Calculated properties

Calculations on a neutral Se vacancy (4-fold site) in Sn2Ge5Se3Te4 (P1) (28-atom cell, from the pure elements) with HSE06 (remark: doubtful: it includes the strain energy of another functional's geometry) yield a formation enthalpy of 1.90 eV.
Calculations on a neutral vacancy on the arsenic sublattice (V(As)) (site 3 of 4) in In7P2As4Sb (P1) (42-atom cell, from the pure elements) with AM05 (remark: doubtful: it includes the strain energy of another functional's geometry) yield a formation enthalpy of 2.44 eV.
With PBEsol, we obtain for neutral antisite platinum on the silicon sublattice (Pt(Si)) in Pt2CaGeSi (P4/nmm) (30-atom cell, from the pure elements) (remark: doubtful) a formation enthalpy of 1.79 eV.
Calculations on a neutral vacancy on the titanium sublattice (V(Ti)) (site 2 of 2) in Ti3Ta2C5 (R-3m) (40-atom cell, from the pure elements) with LDA (remark: doubtful: it includes the strain energy of another functional's geometry) yield a formation enthalpy of 8.13 eV.
Calculations on a neutral Zr vacancy (site 1 of 2) in Zr3Ti2N5 (I4/mmm) (50-atom cell, from the pure elements) with r2SCAN (remark: doubtful) yield a formation enthalpy of 2.96 eV.
With LDA, we obtain for neutral antisite selenium on the germanium sublattice (Se(Ge)) in HgCu2GeSe2Te2 (Fmm2) (32-atom cell, from the pure elements) (remark: doubtful: it includes the strain energy of another functional's geometry) a formation enthalpy of 1.30 eV.
With HSE06, we obtain for a neutral Sr interstitial in Sr2CaPt8Pd (C2/m) (36-atom cell, from the pure elements) (remark: doubtful: it includes the strain energy of another functional's geometry) a formation enthalpy of 1.65 eV.
With optB88-vdW, we obtain for a neutral B interstitial in Ba2MgPd4Sb3 (P-4m2) (30-atom cell, from the pure elements) (remark: doubtful: it includes the strain energy of another functional's geometry) a formation enthalpy of 2.48 eV.
With HSE06, we obtain for a neutral vacancy on the oxygen sublattice (V(O)) in TiCa2O4 (Fddd) (28-atom cell, from the pure elements) (remark: doubtful: it includes the strain energy of another functional's geometry) a formation enthalpy of 6.04 eV.
Calculations on a neutral Ta vacancy in TaWMo3N5 (P3m1) (40-atom cell, from the pure elements) with PBEsol yield a formation enthalpy of 1.73 eV.
Calculations on a neutral Sc interstitial in Sc2Rh5P2 (P4/mmm) (36-atom cell, from the pure elements) with PBEsol yield a formation enthalpy of 3.27 eV.
With LDA, we obtain for a neutral vacancy on the tellurium sublattice (V(Te)) in Pb3Se2Te (P-3m1) (24-atom cell, from the pure elements) a formation enthalpy of 2.09 eV.
Calculations on a neutral Ga vacancy (site 4 of 4) in In2Ga2Se3Te (Pm) (32-atom cell, from the pure elements) with r²SCAN-L (remark: doubtful: it includes the strain energy of another functional's geometry) yield a formation enthalpy of 1.75 eV.
Calculations on a neutral vacancy on the aluminum sublattice (V(Al)) (13-fold site) in Al4PtIr3 (P4/mmm) (32-atom cell, from the pure elements) with HSE06 (remark: doubtful: it includes the strain energy of another functional's geometry) yield a formation enthalpy of 2.80 eV.
Calculations on a neutral vacancy on the gallium sublattice (V(Ga)) in Ga2Ti6N (P4/mmm) (36-atom cell, from the pure elements) with HSE06 (remark: doubtful: it includes the strain energy of another functional's geometry) yield a formation enthalpy of 3.47 eV.
With r²SCAN+rVV10, we obtain for a neutral Mn vacancy (next to 3 Mn, 5 Ru and 6 V) in V2Mn3Ru3 (R3m) (32-atom cell, from the pure elements) (remark: doubtful) a formation enthalpy of 1.66 eV.
With PBEsol, we obtain for a neutral La vacancy in LaRhSi3 (I4mm) (25-atom cell, from the pure elements) a formation enthalpy of 4.69 eV.
Calculations on a neutral vacancy on the selenium sublattice (V(Se)) in Zn2Cd2S3Se (P2) (32-atom cell, from the pure elements) with HSE06 (remark: doubtful: it includes the strain energy of another functional's geometry) yield a formation enthalpy of 3.02 eV.
Calculations on neutral hydrogen in an interstitial position (H(i)) in Hf6CN (P-31c) (32-atom cell, from the pure elements) with PBEsol yield a formation enthalpy of -0.83 eV.
With PET-OMat-S (machine-learned potential), we obtain for a neutral Se-on-S antisite in Sr3SSe2 (Immm) (30-atom cell, from the pure elements) a formation enthalpy of 0.17 eV.
With rev-vdW-DF2, we obtain for a neutral vacancy on the tin sublattice (V(Sn)) in Sn2TaZrSe8 (P2/m) (36-atom cell, from the pure elements) (remark: doubtful: it includes the strain energy of another functional's geometry) a formation enthalpy of 2.60 eV.
Calculations on a neutral vacancy on the selenium sublattice (V(Se)) (next to 4 Zn) in Zn3Cd2S3Se2 (Imm2) (30-atom cell, from the pure elements) with PBEsol yield a formation enthalpy of 3.47 eV.
Calculations on the neutral arsenic self-interstitial (As(i)) in Ga3AsSb2 (Pmm2) (24-atom cell, from the pure elements) with r2SCAN (remark: doubtful) yield a formation enthalpy of 2.38 eV.
With LDA, we obtain for neutral antisite tungsten on the tantalum sublattice (W(Ta)) (site 2 of 2) in MoWTa2N4 (P3m1) (32-atom cell, from the pure elements) (remark: doubtful: it includes the strain energy of another functional's geometry) a formation enthalpy of 1.57 eV.